Computed values

At the SevenNet-l3i5 (machine-learned potential) level, ordered Sn₀.₂₅Ge₀.₅Si₀.₂₅O₂ (Pmmm) shows a cell volume per atom of 10.0 A^3/atom.
At the r2SCAN level, ScGa₂BN₄ (P3m1) shows a cell volume per atom of 10.8 A^3/atom.